Calculated properties

formula & system & method & remark & result \\
\hline
the reaction COOH* → CO* + OH* on Al/Ir-terminated IrAl(110) & - & r2SCAN+rVV10//rev-vdW-DF2 & the same calculation in rev-vdW-DF2 missed its lab check & activation barrier from the adsorbed reactant 0.84 eV \\
loss of one H atom from adsorbed CH3C(CH2)NH to the surface, forming CH3C(CH2)N* and H*, on Si-terminated NiSi2(111) & - & rev-vdW-DF2 & not checked against measurements & reaction energy (each species adsorbed separately) 0.18 eV \\
amorphous Si3N4 with 4.3 NH2 and 4.3 NH per nm² & etch step (*N)3SiF + HF(g) + HF(g) → (*N)2SiF2 + *NH + HF(g) (HF breaking the Si-N back bond, with a second HF as the proton's relay), at the Si that starts bonded to F at 1.61, N at 1.74, N at 1.74 and N at 1.75 Å, whose 1.74 Å bond breaks, 1.16 nm² cell & r2SCAN+rVV10 & its edge-sharing tetrahedra may be unusually reactive; one patch of a glass that a learned potential made; one site of one small amorphous model; the surface is metastable, as it has a lower form & highest occupied level of the slab (after the step, with any gaseous product gone, relative to vacuum) -4.90 eV; lowest unoccupied level of the slab (after the step, with any gaseous product gone, relative to vacuum) -0.89 eV; change in the cell's outward dipole (after the step, with any gaseous product gone, from the surface before the step) -0.14 e Å \\
otherwise hydrogen-terminated Si(001) 2x1 surface & reaction PH2* + H* → PH* + H2(g) (elimination from an adsorbed fragment; the group's H leaves with the other site's H, and its P atom bonds to that site) at the two atoms of one dimer (Si-PH2 and Si-H), in-plane supercell area 2.36 nm² & HSE06-D3(BJ)//r2SCAN+rVV10 & not checked against measurements; a spin crossing wasn't calculated & activation barrier 2.50 eV; reverse barrier (from the adsorbed products) 1.37 eV \\
the aqueous cleavage of the Si-O bond of Si(OSiH3)2(OH)-OSiH3 (a cluster model of SiO2) by OH⁻ & 3 further explicit waters, etchant at 1 mol/L, associative path & B3LYP-D4/C-PCM & this method missed its lab check & Gibbs energy rise at 25 °C (between the two points that set ωB97M-V's barrier) 83.9 kJ/mol \\
Ru_Zr in a-Zr41Si11N48 & mean of the per-site values & PBEsol on r2SCAN geometries & not checked against measurements; a learned potential made the glass; some hops don't start from their lowest state; some hops differ from the host atom's; sites were chosen for an easy hop of the host's atom & binding energy to a neighbouring Zr vacancy (positive if they attract) -0.46 eV \\
α-cristobalite SiO2(101) slab with single (Q3) silanols at a coverage of 4.9 nm⁻² & Br atom (in Br2HHfS; bonded to Hf; one of 2 alike) of the adsorbed product of the step O-HfBr3* + H2S → O-HfBr2(SH)* + HBr (earlier: HfBr4 binds at O-H and loses Br as HBr), coverage 0.61 × 10¹⁴ cm⁻² & PBEsol ΔSCF on r2SCAN+rVV10 geometries & not checked against measurements; the product may have lower forms & core-level Br 3d5/2 binding-energy shift (relative to Br bonded to Hf in gaseous HfBr4) -1.31 eV \\
outward migration of carbon at the Ni/Si-terminated (111) surface of NiSi & axes b < a < c, 1.3 C atoms/nm², from its most stable site up to 2.15 Å deep to that on the surface & RPBE on rescaled rev-vdW-DF2 geometries & not checked against measurements; a host atom moved far off its site; the saddle leads to a state with a displaced host atom & overall barrier (without zero-point energy) 0.69 eV \\